DFT results

Formula	Symmetry	Functional	Remark	Highest Γ-point phonon frequency [cm-1]
AlB2PAs2	Imm2	PET-OMat-S+D3(BJ) (machine-learned potential)	without LO-TO splitting	719